Computed values

According to GW (G0W0 from PBEsol), alpha-SrSiO3 (C2/c) (+3.6% biaxial strain in the (001) plane, other dimensions held) has a calculated energy band gap of 6.8 eV.